Simulation summary

[LAK on r2SCAN geometries] amorphous InGaZnO_x (In/Ga/Zn molar ratio 1/1/4), Ga atom (with a share of the trapped electrons; neighbours O at 1.92, 1.93 and 1.94 Å; nearest metal Zn at 2.49 Å; 1.62 Å from the defect) at an O vacancy holding one H (charge -1; as H on metal; the missing O was bonded to 1 Ga and 2 Zn; nearest metals Ga at 1.6 Å, Zn at 1.7 Å, Zn at 2.3 Å, Zn at 3.1 Å and Zn at 3.2 Å) (remark: such values missed their lab check; a learned potential made the glass; metals trap two of the electrons, and in HSE06 such forms are almost never as stable as charge +1): ⁷¹Ga quadrupolar coupling constant C_Q = -25.1 MHz, EFG asymmetry parameter η = 0.32
[HSE06 on r2SCAN geometries] amorphous GaZnO_x (Ga/Zn = 2/1), Ga atom (bonded to 5 O; 3.66 Å from the defect) at an O vacancy holding one H (charge -1; as H on metal; the missing O was bonded to 2 Ga and 1 Zn; nearest metals Zn at 1.8 Å, Ga at 1.8 Å, Ga at 2.4 Å, Ga at 3.0 Å and Ga at 3.2 Å) (remark: such values missed their lab check; a learned potential made the glass; it may ionize in a larger cell; metals trap two of the electrons): ⁷¹Ga quadrupolar coupling constant C_Q = 31.0 MHz
[r2SCAN] amorphous InGaZnO_x (In/Ga/Zn molar ratio 1/3/2), Ga atom (bonded to 4 O; 3.62 Å from the defect) at an O vacancy holding one H (charge +1; as H on metal; the missing O was bonded to 2 Ga and 2 Zn; nearest metals Zn at 1.7 Å, Ga at 1.9 Å, Ga at 2.3 Å, Zn at 2.4 Å and Ga at 3.4 Å) (remark: such values missed their lab check; a learned potential made the glass): ⁷¹Ga quadrupolar coupling constant C_Q = 7.8 MHz, EFG asymmetry parameter η = 0.73
[r2SCAN] amorphous-phase Ga2O3, Ga atom (bonded to 4 O; 2.97 Å from the defect) at an O vacancy (charge 0; the missing O was bonded to 3 Ga; nearest metals Ga at 2.1 Å, Ga at 2.1 Å, Ga at 2.3 Å, Ga at 3.0 Å and Ga at 3.2 Å) (remark: such values missed their lab check; a learned potential made the glass): ⁷¹Ga quadrupolar coupling constant C_Q = -9.5 MHz, EFG asymmetry parameter η = 0.36
[r2SCAN] amorphous Ga-Zn oxide (Ga:Zn = 1:2), Ga atom (bonded to 5 O; to 4 O without the defect; 3.44 Å from the defect) at interstitial H (charge -1; as a hydroxyl; nearest metals Zn at 2.4 Å, Zn at 2.5 Å, Zn at 2.6 Å, Zn at 2.6 Å and Ga at 3.2 Å) (remark: such values missed their lab check; a learned potential made the glass; metals trap two of the electrons, and in HSE06 such forms are almost never as stable as charge +1; includes a lasting rearrangement of the glass): ⁷¹Ga quadrupolar coupling constant C_Q = 16.5 MHz, EFG asymmetry parameter η = 0.34
[r2SCAN] amorphous InGaO_x (In/Ga = 1/2), Ga atom (bonded to 5 O; 3.29 Å from the defect) at interstitial H (charge -1; as H on metal; nearest metals Ga at 1.7 Å, In at 1.9 Å, Ga at 3.0 Å, Ga at 3.3 Å and In at 3.3 Å) (remark: such values missed their lab check; a learned potential made the glass; usually not the lowest form at this charge): ⁷¹Ga quadrupolar coupling constant C_Q = 19.2 MHz, EFG asymmetry parameter η = 0.79
[HSE06 on r2SCAN geometries] amorphous In-Ga-Zn oxide (In:Ga:Zn = 2:3:1), Ga atom (with a share of the trapped electrons; neighbours O at 1.93, 1.95 and 1.99 Å; nearest metal Zn at 2.51 Å; 1.77 Å from the defect) at an O vacancy with one H 3.9 Å away (charge -1; as H on metal; the missing O was bonded to 1 In, 2 Ga and 1 Zn; the metals nearest to the vacant site are Zn at 1.5 Å, Ga at 1.8 Å, Ga at 2.1 Å, Zn at 2.6 Å and In at 3.6 Å) (remark: such values missed their lab check; a learned potential made the glass; metals trap two of the electrons, and in HSE06 such forms are almost never as stable as charge +1): ⁷¹Ga quadrupolar coupling constant C_Q = -28.3 MHz, EFG asymmetry parameter η = 0.10
[r2SCAN] amorphous InGaZnO_x (In/Ga/Zn molar ratio 1/4/1), Ga atom (bonded to 5 O; 3.89 Å from the defect) at an O vacancy holding one H (charge +1; as H on metal; the missing O was bonded to 2 Ga and 1 Zn; nearest metals Zn at 1.6 Å, Ga at 1.7 Å, Ga at 3.1 Å, Ga at 3.1 Å and Ga at 3.3 Å) (remark: such values missed their lab check; a learned potential made the glass): ⁷¹Ga quadrupolar coupling constant C_Q = -13.4 MHz, EFG asymmetry parameter η = 0.67
[LAK on r2SCAN geometries] amorphous InGaO_x (In/Ga = 1/1), Ga atom (bonded to 4 O; 3.07 Å from the defect) at an O vacancy (charge +2; the missing O was bonded to 2 In and 1 Ga; nearest metals In at 1.9 Å, In at 2.3 Å, Ga at 2.6 Å, Ga at 3.1 Å and In at 3.2 Å) (remark: such values missed their lab check; a learned potential made the glass): ⁷¹Ga quadrupolar coupling constant C_Q = -16.6 MHz
[LAK on r2SCAN geometries] amorphous GaZnO_x (Ga/Zn = 1/1), Ga atom (bonded to 4 O; 3.55 Å from the defect) (the higher in coupling of 2 such) at interstitial H (charge +1; as a hydroxyl; nearest metals Zn at 2.4 Å, Ga at 2.4 Å, Zn at 2.4 Å, Ga at 2.6 Å and Zn at 3.0 Å) (remark: such values missed their lab check; a learned potential made the glass): ⁷¹Ga quadrupolar coupling constant C_Q = 24.3 MHz
[HSE06 on r2SCAN geometries] amorphous InGaO_x (In/Ga = 2/1), Ga atom (bonded to 5 O; 3.31 Å from the defect) at interstitial H (charge -1; as H on metal; nearest metals Ga at 1.7 Å, In at 2.2 Å, In at 2.8 Å, Ga at 2.9 Å and Ga at 3.1 Å) (remark: such values missed their lab check; a learned potential made the glass; the structure isn't a minimum in HSE06; usually not the lowest form at this charge): ⁷¹Ga quadrupolar coupling constant C_Q = -15.9 MHz
[LAK on r2SCAN geometries] amorphous InGaZnO_x (In/Ga/Zn molar ratio 3/2/1), Ga atom (with a share of the trapped electrons; neighbours O at 1.89, 1.93 and 1.93 Å; nearest metal Zn at 2.51 Å; 1.71 Å from the defect) at an O vacancy (charge 0; the missing O was bonded to 1 Ga and 3 Zn; nearest metals Zn at 1.6 Å, Ga at 1.7 Å, Zn at 2.3 Å, Zn at 2.5 Å and In at 3.2 Å) (remark: such values missed their lab check; a learned potential made the glass): ⁷¹Ga quadrupolar coupling constant C_Q = -16.4 MHz, EFG asymmetry parameter η = 0.42
[LAK on r2SCAN geometries] amorphous InGaZnO_x (In/Ga/Zn molar ratio 1/2/1), Ga atom (bonded to 4 O at 1.81 to 1.92 Å), defect-free, quenched sample 7 (remark: such values missed their lab check; a learned potential made the glass; the sign means little, as η is near 1): ⁷¹Ga quadrupolar coupling constant C_Q = -17.3 MHz
[HSE06 on r2SCAN geometries] amorphous InGaZnO_x (In/Ga/Zn molar ratio 2/1/3), Ga atom (bonded to 4 O; 3.21 Å from the defect) at an O vacancy (charge 0; the missing O was bonded to 3 In; nearest metals In at 1.9 Å, In at 2.0 Å, In at 2.6 Å, Ga at 2.7 Å and Ga at 3.2 Å) (remark: such values missed their lab check; a learned potential made the glass): ⁷¹Ga quadrupolar coupling constant C_Q = -22.8 MHz
[HSE06 on r2SCAN geometries] underdense amorphous InGaZnO4 of density 5.53 g/cm³, Ga atom (neighbours O at 1.84, 1.84, 1.84 and 1.85 Å; nearest metal Zn at 2.98 Å; 3.2 Å from the defect) at interstitial H (charge +1; as a hydroxyl; nearest metals In at 2.7 Å, In at 2.8 Å, In at 3.0 Å, Ga at 3.2 Å and Ga at 3.3 Å) (remark: such values missed their lab check; a learned potential made the glass; includes a lasting rearrangement of the glass; the sign means little, as η is near 1): ⁷¹Ga quadrupolar coupling constant C_Q = 13.9 MHz, EFG asymmetry parameter η = 0.93
[HSE06 on r2SCAN geometries] amorphous In-Ga oxide (In:Ga = 1:5), Ga atom (bonded to 5 O; to 4 O without the defect; 2.41 Å from the defect) at interstitial H (charge +1; as a hydroxyl; nearest metals Ga at 2.4 Å, Ga at 2.6 Å, Ga at 2.7 Å, In at 2.8 Å and In at 2.9 Å) (remark: such values missed their lab check; a learned potential made the glass; the sign means little, as η is near 1): ⁷¹Ga quadrupolar coupling constant C_Q = -18.0 MHz